| Formula | Case | Method | Remark | Result |
|---|---|---|---|---|
| pristine W(110) | reaction [C2H5O]* + Hf(NMe2)4 → NMe2* + [C2H5O]Hf(NMe2)3 (Hf(NMe2)4 = tetrakis(dimethylamido)hafnium) at a full inhibitor layer of ethanol (bound by EtOH → C2H5O* + ½ H2; 6.7 per nm²), 1.48 nm² cell, gas at 10 Pa | transition-state theory on r2SCAN+rVV10 | not checked against measurements; an inhibitor lifts off the surface, over an unknown barrier; an unconfirmed saddle; the separated products may be too high; with estimated vibrations | base-10 logarithm of the per-site net rate in s⁻¹ at 150 °C, assuming no competing reactions -26.3; base-10 logarithm of the per-site net rate in s⁻¹ at 250 °C, assuming no competing reactions -22.6; base-10 logarithm of the per-site net rate in s⁻¹ at 350 °C, assuming no competing reactions -20.0 |
| gaseous SiI3 | name: triiodosilyl radical | ωB97X-D3(BJ) | - | Si–I distance (center to ligand) 2.414 Å; I–Si–I valence angle 110 deg |
| clean GaSb(110) with adsorbed AlCl3 | coverage 0.63 per nm², intact | r2SCAN+rVV10 | this method missed its lab check | ΔE_ads relative to ½ Al2Cl6(g) -1.08 eV |
| otherwise H-terminated Si(001)-(2×1) | reaction Si2H6(g) → SiH3* + SiH3* (dissociative adsorption) at the two atoms of one dimer (bare Ge and bare Ge), 2.36 nm² cell | r2SCAN+rVV10 | not checked against measurements | adsorption energy before reaction, E(adsorbed) − E(separated) -0.43 eV; energy change on going from the separated reactants to the product -2.25 eV |
| adsorbate-free CoSi2(111) cut to expose an intact Si-Co-Si sandwich layer | intact adsorbed Ti(NMe2)4, coverage 0.91 per nm² | r2SCAN on r2SCAN+rVV10 geometries | - | post-adsorption work function φ 3.24 eV |
| WF6 on amorphous HfO2 with fluorine at 6.7 per nm² | coverage 0.84 per nm², intact | ωB97M-V//r2SCAN+rVV10 | not checked against measurements; one small patch, and a learned potential made the glass; the surface is metastable, as it has a lower form; a bond of the surface opens | adsorption energy E_ads (negative = exothermic) -1.71 eV |
| neutral Mg atom interacting with a neutral Zr atom in vacuum | lowest electronic state found, relative to the separate atoms | scalar-relativistic r2SCAN | not checked against measurements | interaction energy at a separation of 0.5 Å 986.9 eV; interaction energy at a separation of 0.6 Å 550.8 eV; interaction energy at a separation of 0.7 Å 326.1 eV; interaction energy at a separation of 0.8 Å 207.9 eV |
| gaseous LuMe | name: methyllutetium | B2GP-PLYP-D3(BJ)//ωB97X-D3(BJ) | not checked against measurements | vertical ionisation energy (VIE) 6.41 eV; AIE 6.43 eV |
| pre-reaction complex of the gas-phase reaction WCl5 + HOSiH2OSiH2OH → W(OSiH2OSiH2OH)Cl4 + HCl | doublet; second reactant: a molecular model of a pair of neighbouring silanols; surface modeled: silica | ωB97X-D3(BJ) | - | tungsten–chlorine distance for the bond that the reaction cleaves 2.32 Å; Mayer bond order for the tungsten–chlorine bond that undergoes cleavage in the reaction 1.03; hydrogen–oxygen distance for the bond that the reaction cleaves 0.99 Å; Mayer bond order for the hydrogen–oxygen bond that undergoes cleavage in the reaction 0.83; distance between the W and O atoms that become bonded in the reaction 2.15 Å; Mayer bond index of the W-O bond that the reaction creates 0.42 |
| pristine Ru(0001) | reaction Ru(tmm)(CO)3 → Ru(tmm)(CO)2* + CO* (Ru(tmm)(CO)3 = tricarbonyl(trimethylenemethane)ruthenium) at a full inhibitor layer of acetic acid (bound by AcOH → C2H3O2* + ½ H2; 7.6 per nm²), 1.57 nm² cell, gas at 10 Pa | transition-state theory on rev-vdW-DF2//r2SCAN+rVV10 | not checked against measurements; a surface atom is drawn up, over an unknown barrier; from a constrained structure, not a true saddle; its electronic state is in doubt; other bonds change too; the final products' energy is unknown; with estimated vibrations | base-10 logarithm of the per-site net rate in s⁻¹ at 150 °C, assuming no competing reactions -72.9; base-10 logarithm of the per-site net rate in s⁻¹ at 250 °C, assuming no competing reactions -59.2; base-10 logarithm of the per-site net rate in s⁻¹ at 350 °C, assuming no competing reactions -49.8 |
| OH-terminated α-cristobalite SiO2(101) bearing 4.9 single Si–OH groups per square nanometer | O atom (in C9H24HfN3O3; bonded to O and C; accepting 2 H bonds from O) of the adsorbed product of the step O-Hf(NEtMe)3* + O3 → O-Hf(NEtMe)2(NMeCHMe-OOOH)* (earlier: Hf(NEtMe)4 binds at O-H and loses NEtMe as HNEtMe), coverage 0.61 per nm² | HSE06 ΔSCF on r2SCAN+rVV10 geometries | its lab check passed, but had no case like this; the product may have lower forms; less sure, as electrons probably drifted into a level that the hole pulls down | O 1s binding energy (referenced to the vacuum level of the adsorbate-free surface, calibrated to one measured line) 538.52 eV; E_B(O 1s) − E_B(substrate O 1s) 0.56 eV |
| polar orthorhombic HfO2 (space group 29) with cation-site Mg at 3.12% and compensating O vacancies on 1.56% of the O sublattice | (001) film at -1% biaxial strain, one quasi-random Hf31MgO63 cell | r2SCAN | not checked against measurements | unit-cell parameter a 5.187 Å; lattice constant b 4.977 Å; c 5.101 Å |
| reaction Al(N(CH3)2)(EtCp)* → Al(N(CH3)2)* + (EtCp)* on Al-terminated RuAl(100) | - | RPBE//rev-vdW-DF2 | - | energy barrier for the surface reaction from the adsorbed initial state 0.69 eV |
| reduced-density amorphous InGaZnO4 (ρ = 5.53 g cm⁻³) | In atom (with a share of the trapped electrons; neighbours O at 2.16, 2.22, 2.23 and 2.26 Å; nearest metal Zn at 2.95 Å; 2.74 Å from the defect) at interstitial H (charge -1; as a hydroxyl; nearest metals In at 2.6 Å, In at 2.7 Å, In at 2.9 Å, Ga at 3.1 Å and In at 3.3 Å) | LAK on r2SCAN geometries | such values missed their lab check, which had only other elements; a learned potential made the glass; metals trap two of the electrons, and in HSE06 such forms are almost never as stable as charge +1 | ¹¹⁵In nuclear quadrupole coupling constant (C_Q) 149 MHz; electric field gradient asymmetry parameter 0.52 |
| Rh(cyclo-CCHCHCHCH)(CH2CHCHCH2)* → Rh(CH2CHCHCH2)* + cyclo-CCHCHCHCH* on Rh(211) | - | harmonic transition-state theory on r2SCAN+rVV10//rev-vdW-DF2 | the same calculation in rev-vdW-DF2 missed its lab check on barriers; no saddle, and the path may rise further; the slab's lower magnetic state isn't used | log10 of the forward rate constant in s⁻¹ at 200 °C 7.2; log10 of the forward rate constant in s⁻¹ at 300 °C 8.2; log10 of the forward rate constant in s⁻¹ at 400 °C 8.9; log10 of the backward rate constant in site⁻¹ s⁻¹ at 300 °C and unit coverages 5.9 |
| atomic N adsorbed on bare Ti(0001) | coverage 0.84 per nm² | vdW-DF2 | the same calculation in r2SCAN+rVV10 missed its lab check | adsorption energy E_ads (negative = exothermic) -7.96 eV; ΔE_ads relative to ½ N2(g) -2.84 eV |